Calculated properties

Ni7Ta2 in C2/m, #12 by r2SCAN meta-GGA => elastic tensor component C46 11.1 GPa
Cl4Co5Mo4Na2O16 in P-1, #2 by r²SCAN+U shifted to the HSE06 gap => E_onset (direct absorption, α = 1/μm) 3.72 eV, theoretical optical absorption onset relative to Eg 0.20 eV, E_onset (direct absorption, α = 10/μm) 4.28 eV, 589 nm absorption coefficient due to k-conserving transitions 0.00 per μm, ideal solar cell efficiency for a 0.5 μm thick absorber with direct absorption only 0.6 %
post-aragonite barium carbonate by r2SCAN meta-GGA => average electron effective mass 2.00 m0
LiURuO6 in P-31c by r²SCAN shifted to the HSE06 gap => theoretical optical absorption onset relative to Eg 0.22 eV, E_onset (direct absorption, α = 10/μm) 2.54 eV, 589 nm absorption coefficient due to k-conserving transitions 0.00 per μm, ideal solar cell efficiency for a 0.5 μm thick absorber with direct absorption only 12.2 %
AsAuSr2 in Fm-3m, #225 by r²SCAN with spin–orbit coupling => spin-orbit-induced spin splitting in the valence band 0.00 meV, valence-band linear Rashba/Dresselhaus spin-splitting coefficient 0.00 eV Å, conduction-band spin splitting 0.00 meV, CB spin-splitting coefficient α 0.00 eV Å
Ga4IrMg in C2/m, #12 by r2SCAN meta-GGA => reflectivity at 450 nm 61 %, reflectivity at 550 nm 57 %, reflectivity at 633 nm 58 %, reflectivity at 650 nm 59 %
LiPb2BiTe4 in P2/m by r²SCAN+rVV10 => hole mass 5° off [101] 0.37 m0, hole mass along the b-axis 0.52 m0, hole mass 5° off [10−1] 0.75 m0
In4La6Pt13 in Im-3m, #229 by r2SCAN meta-GGA => 5s orbital population per In atom (occupied states) 1.2, centre of gravity of the occupied In 5s states with respect to the Fermi energy -6.79 eV, 5p orbital population per In atom (occupied states) 2.1, centre of gravity of the occupied In 5p states with respect to the Fermi energy -3.68 eV